Simulation summary

r²SCAN+rVV10 run on L12 Ni3Pt (Pm-3m) (remark: doubtful) finished: mean Fermi velocity = 2.702 10⁵ m/s
PBE+D3(BJ) run on SrPbPI (Pmm2) (remark: doubtful: the gap is so narrow that the bands may be crossed or inverted) finished: calculated smallest direct gap = 1.135 eV